Cl2/a-SiO2 with 4.1 surface OH groups per nm², non-dissociative adsorption, θ = 0.69 nm⁻² by r2SCAN+rVV10 (remark: one small patch, and a learned potential made the glass; the surface is metastable, as it has a lower form) → shortest hydrogen bond (O-H···Cl, from the surface's H to the acceptor) 2.35 Å, largest change in Cl-Cl bond length on adsorption 0.017 Å